First-principles data

Be2 Mg1 Se3 [Cc]; revTPSS (remark: doubtful: it includes the strain energy of another functional's geometry); heat of formation -0.95 eV per atom